DFT results

Compound  Space group  Case  Functional  Largest lasting magnetic moment of any d shell in the paramagnetic regime [μ_B]  max. d-shell μ_inst [μ_B]
FeIr3  P4/mmm  -  PBEsol+DMFT  0.882  2.059
BaSr2CrF8(1 1 0) slab  P-1  7.1 Å film  PBEsol+DMFT  3.932  3.959